First-principles data

[PBE+D3(BJ)] BPTe4 (I222): density = 5.481 g/cm³, mean distance to the nearest neighbour = 2.318 Å, lattice constant a = 6.132 Å, lattice constant b = 6.439 Å, lattice constant c = 8.474 Å, mean distance from the Te site to its 2 nearest neighbours = 2.392 Å
[PBE] Ga4BAs2Sb3 (R3m, rhombohedral): density = 5.316 g/cm³, mean distance to the nearest neighbour = 2.448 Å, lattice constant a = 4.132 Å, lattice constant c = 51.01 Å, mean distance from the B site to its 4 nearest neighbours = 2.389 Å
[PBE] SiGe2 (P-6m2, hexagonal): density = 4.237 g/cm³, mean distance to the nearest neighbour = 2.434 Å, lattice constant a = 3.988 Å, lattice constant c = 19.74 Å, mean distance from the Si site to its 4 nearest neighbours = 2.432 Å
[PBE] Hf3GeO8 (P-4m2, tetragonal): density = 9.190 g/cm³, mean distance to the nearest neighbour = 2.010 Å, lattice constant a = 3.533 Å, lattice constant c = 10.66 Å, mean distance from the Ge site to its 4 nearest neighbours = 1.975 Å
[PBE] TiP-type molybdenum monocarbide: density = 8.543 g/cm³, mean distance to the nearest neighbour = 2.198 Å, lattice constant a = 2.918 Å, lattice constant c = 11.38 Å, mean distance from the C site to its 6 nearest neighbours = 2.205 Å [lab value: a = 2.932, c = 10.97 Å (γ', TiP type, probably stabilised by oxygen or other impurities); MoC (phase not stated): density = 9.15 g/cm³ (calculated from X-ray cell)]
[PBEsol] RuCo2 (I4/mcm): density = 9.701 g/cm³, mean distance to the nearest neighbour = 2.238 Å, lattice constant a = 5.645 Å, lattice constant c = 4.705 Å, mean distance from the Ru site to its 10 nearest neighbours = 2.460 Å
[r2SCAN] Ag3Bi (Pmm2, orthorhombic): density = 10.60 g/cm³, mean distance to the nearest neighbour = 2.942 Å, lattice constant a = 3.317 Å, lattice constant b = 4.758 Å, lattice constant c = 5.289 Å, mean distance from the Bi site to its 12 nearest neighbours = 3.125 Å
[PBEsol] KTlIn2C2 (P-6m2, hexagonal): density = 6.494 g/cm³, mean distance to the nearest neighbour = 2.549 Å, lattice constant a = 3.747 Å, lattice constant c = 10.45 Å, mean distance from the K site to its 12 nearest neighbours = 3.339 Å
[r2SCAN] ordered Ti0.5Hf0.5Se2 (Imma, orthorhombic): density = 6.184 g/cm³, mean distance to the nearest neighbour = 2.594 Å, lattice constant a = 7.335 Å, lattice constant b = 7.555 Å, lattice constant c = 10.51 Å, mean distance from the Hf site to its 6 nearest neighbours = 2.656 Å
[PBEsol] SbNbO4 (Cmmm, orthorhombic): density = 5.824 g/cm³, mean distance to the nearest neighbour = 2.026 Å, lattice constant a = 7.013 Å, lattice constant b = 7.126 Å, lattice constant c = 3.180 Å, mean distance from the Sb site to its 6 nearest neighbours = 2.244 Å [lab value: SbNbO4 (stibiocolumbite, Pna21): density = 5.68 g/cm³]
[PBEsol] PdZnAl (F-43m, cubic): density = 6.545 g/cm³, mean distance to the nearest neighbour = 2.540 Å, lattice constant a = 5.865 Å, mean distance from the Pd site to its 8 nearest neighbours = 2.540 Å
[PBEsol] Ga2PAs (P3m1): density = 4.774 g/cm³, mean distance to the nearest neighbour = 2.382 Å, lattice constant a = 3.909 Å, lattice constant c = 6.448 Å, mean distance from the Ga site to its 4 nearest neighbours = 2.402 Å